Simulation summary

## amorphous oxide of In and Ga in the atomic ratio 1:1, O atom (bonded to 1 In and 2 Ga at 1.83 to 2.10 Å), defect-free, melt-quenched sample 1
DFT (r2SCAN) results
remark: such values missed their lab check; a learned potential made the glass
¹⁷O QCC (C_Q): 3.35 MHz
electric field gradient asymmetry parameter: 0.80

## dissociation of adsorbed MoOI$_4$ into MoOI$_3$* and I* on Si-terminated t-MoSi$_2$(112) (tetragonal)
harmonic transition-state theory on rev-vdW-DF2 results
remark: this method missed its lab check on barriers; the surface itself rearranges
decadic logarithm of the forward rate coefficient in s⁻¹ at 200 °C: 10.6
decadic logarithm of the forward rate coefficient in s⁻¹ at 300 °C: 10.8
decadic logarithm of the forward rate coefficient in s⁻¹ at 400 °C: 11.0

## reaction Ru(cyclo[CCHCHCHCH])(Cp)* → Ru(Cp)* + cyclo[CCHCHCHCH]* on Ru/Si-terminated CsCl-type RuSi(110)
harmonic transition-state theory on r2SCAN+rVV10//rev-vdW-DF2 results
remark: the same calculation in rev-vdW-DF2 missed its lab check on barriers; the saddle has no imaginary mode on a rigid slab; the barrier may be too low, as DFT didn't follow the whole path
decadic logarithm of the forward rate coefficient in s⁻¹ at 200 °C: 1.3
decadic logarithm of the forward rate coefficient in s⁻¹ at 300 °C: 3.4
decadic logarithm of the forward rate coefficient in s⁻¹ at 400 °C: 4.8
base-10 logarithm of the per-site reverse rate constant in s⁻¹ at 300 °C and unit coverages: 6.0

## cubic aluminum antimonide, substitutional P impurity at the Sb site, charge state 0, defect concentration 1×10²⁰ cm⁻³, T = 300 K, within the RTA
r2SCAN + T-matrix and Boltzmann transport results
remark: this method missed its lab check
phonon frequency at 50% thermal conductivity accumulation: 1.2 THz
phonon mean free path at 50% cumulative thermal conductivity: 490 nm

## gas-phase reaction Zn(C2H5)I → ZnI + C2H5
optB88-vdW//PBE0-D3(BJ) results
remark: not checked against measurements
enthalpy of reaction at 298 K: 254.7 kJ mol⁻¹

## low-density a-InGaZnO$_4$ model with ρ = 5.24 g·cm⁻³, O atom (bonded to 3 In and 1 Ga at 1.87 to 2.34 Å), defect-free, melt-quenched sample 6
r2SCAN with semicore states results
remark: such values missed their lab check; a learned potential made the glass
¹⁷O QCC (C_Q): 1.73 MHz

## decomposition of the HF adsorbate to F and H adatoms on aluminum-terminated Al$_3$Ti(110)
rev-vdW-DF2 results
F–H distance in the transition state, breaking bond: 1.11 Å
transition-state imaginary-mode wavenumber with immobile slab atoms, sign dropped: 530 cm^-1
q$_{Bader}$(ads) at the TS: -0.53 e
E$_{ZPE}$(TS) − E$_{ZPE}$(IS): -0.10 eV

## V_O in a-In-Zn-O (In:Zn = 1:5), 150-atom model no. 2, E$_F$ = E$_{CBM}$, chemical potential from ½O$_2$
hybrid DFT (HSE06) results
remark: a learned potential made the glass; not checked against measurements; a lower path may be missing
combined formation (lowest) and long-range migration energy, E$_f$ + E$_b$, in the +2 charge state: 3.19 eV